{"compound": "Ag12In2Sn", "space_group": "I4/m", "method": "r²SCAN", "density [g/cm³]": 9.956, "mean distance to the nearest neighbour [Å]": 2.920, "lattice constant a [Å]": 6.596, "lattice constant c [Å]": 12.60, "mean distance from In to its 12 nearest neighbours [Å]": 2.958, "mean distance from Sn to its 12 nearest neighbours [Å]": 2.969}
{"compound": "Hg2Sn4TeSSe4", "space_group": "Cmmm", "method": "r²SCAN", "density [g/cm³]": 7.079, "mean distance to the nearest neighbour [Å]": 2.891, "lattice constant a [Å]": 5.882, "lattice constant b [Å]": 18.32, "lattice constant c [Å]": 5.885, "mean distance from Hg to its 6 nearest neighbours [Å]": 3.015}
{"compound": "Pt2Pd12CdAg", "space_group": "I4/mmm", "method": "r²SCAN", "density [g/cm³]": 12.74, "mean distance to the nearest neighbour [Å]": 2.772, "lattice constant a [Å]": 5.557, "lattice constant c [Å]": 15.93, "mean distance from Cd to its 12 nearest neighbours [Å]": 2.809, "mean distance from Ag to its 12 nearest neighbours [Å]": 2.804}
{"compound": "NaAg3ZrSeS3", "space_group": "R3m", "method": "HSE06", "density [g/cm³]": 4.279, "mean distance to the nearest neighbour [Å]": 2.545, "lattice constant a [Å]": 8.788, "lattice constant c [Å]": 10.67, "mean distance from Se to its 5 nearest neighbours [Å]": 2.723, "mean distance from S to its 5 nearest neighbours [Å]": 2.619}
{"compound": "CaAgGa3", "space_group": "Fmm2", "method": "r²SCAN", "density [g/cm³]": 5.968, "mean distance to the nearest neighbour [Å]": 2.705, "mean distance from Ga to its 5 nearest neighbours [Å]": 2.663}
{"compound": "U4Co3PtSn2", "space_group": "Amm2", "method": "PBEsol", "density [g/cm³]": 14.10, "mean distance to the nearest neighbour [Å]": 2.661, "lattice constant a [Å]": 3.418, "lattice constant b [Å]": 10.36, "lattice constant c [Å]": 10.38, "mean distance from Co to its 9 nearest neighbours [Å]": 2.763}
{"compound": "Pt8Cu3Ag", "space_group": "P-4m2", "method": "PBEsol", "density [g/cm³]": 15.91, "mean distance to the nearest neighbour [Å]": 2.664, "lattice constant a [Å]": 5.131, "lattice constant c [Å]": 7.368, "mean distance from Ag to its 16 nearest neighbours [Å]": 3.110, "mean distance from Cu to its 16 nearest neighbours [Å]": 3.049}
{"compound": "Na3Li2SbO5", "space_group": "Cm", "method": "HSE06", "density [g/cm³]": 3.553, "mean distance to the nearest neighbour [Å]": 2.042, "lattice constant a [Å]": 10.29, "lattice constant b [Å]": 4.191, "lattice constant c [Å]": 6.412, "β of the conventional cell [°]": 105.9}
{"compound": "Y4Ga2O", "space_group": "P2_1/m", "method": "r²SCAN", "density [g/cm³]": 4.968, "mean distance to the nearest neighbour [Å]": 2.417, "lattice constant a [Å]": 6.375, "lattice constant b [Å]": 6.754, "lattice constant c [Å]": 8.398, "β of the conventional cell [°]": 109.1}
{"compound": "Ba4MgCd3", "space_group": "Im-3m", "method": "PBEsol", "density [g/cm³]": 5.197, "mean distance to the nearest neighbour [Å]": 3.615, "lattice constant a [Å]": 8.349, "mean distance from Mg to its 8 nearest neighbours [Å]": 3.615, "mean distance from Cd to its 8 nearest neighbours [Å]": 3.615}
{"compound": "Cd10S2Te3Se5", "space_group": "Pm", "method": "r²SCAN", "density [g/cm³]": 5.444, "mean distance to the nearest neighbour [Å]": 2.652, "lattice constant a [Å]": 7.594, "lattice constant b [Å]": 4.401, "lattice constant c [Å]": 18.11, "β of the conventional cell [°]": 97.86}
{"compound": "Eu2Zn3In", "space_group": "Cm", "method": "PBEsol", "density [g/cm³]": 7.637, "mean distance to the nearest neighbour [Å]": 2.803, "lattice constant a [Å]": 10.63, "lattice constant b [Å]": 4.623, "lattice constant c [Å]": 7.482, "β of the conventional cell [°]": 133.4}
{"compound": "Zr4Co3NiBi4", "space_group": "P-43m", "method": "r²SCAN", "density [g/cm³]": 10.02, "mean distance to the nearest neighbour [Å]": 2.676, "lattice constant a [Å]": 6.197, "mean distance from Ni to its 8 nearest neighbours [Å]": 2.695, "mean distance from Co to its 8 nearest neighbours [Å]": 2.680}
{"compound": "TaRu3", "space_group": "P6_3/mmc", "method": "r²SCAN", "density [g/cm³]": 13.84, "mean distance to the nearest neighbour [Å]": 2.701, "lattice constant a [Å]": 5.556, "lattice constant c [Å]": 4.348, "mean distance from Ru to its 12 nearest neighbours [Å]": 2.739}
{"compound": "Ca3Cu3AsPSb", "space_group": "P-62c", "method": "r²SCAN", "density [g/cm³]": 5.134, "mean distance to the nearest neighbour [Å]": 2.703, "lattice constant a [Å]": 6.875, "lattice constant c [Å]": 8.511, "mean distance from As to its 9 nearest neighbours [Å]": 2.849, "mean distance from P to its 9 nearest neighbours [Å]": 2.798}
{"compound": "LiCu2Ag2Zn4", "space_group": "Immm", "method": "r²SCAN", "density [g/cm³]": 8.061, "mean distance to the nearest neighbour [Å]": 2.609, "lattice constant a [Å]": 3.620, "lattice constant b [Å]": 8.177, "lattice constant c [Å]": 8.509, "mean distance from Ag to its 12 nearest neighbours [Å]": 2.738}